First-principles data

Task: estimate the BEEF-vdW result for Ti2MoGe2Si4 (space group C222).
Answer: electronic density of states near the Fermi level (within about 0.4 eV) 0.334 states/eV per atom

Task: estimate the DFT (PBEsol) result for phosphorus on the boron site (PB) (site 1 of 2) in tantalum chromium boride Ta2CrB6 (space group #191) (1-in-24 replacement).
Answer: electronic density of states near the Fermi level (within about 0.4 eV) 0.411 states/eV per atom, spin polarization near EF 22.13 %, net spin magnetic moment per cell 7.107 μB and maximum spin magnetic moment on a single atom 1.693 μB

Task: estimate the DFT (PBEsol) result for W2B2C (space group #44).
Answer: heat of formation 0.21 eV per atom

Task: estimate the HISS result for the Nb-Co-Ir-Pb compound Nb2CoIrPb2 (space group #115).
Answer: CBM effective mass 0.75 mₑ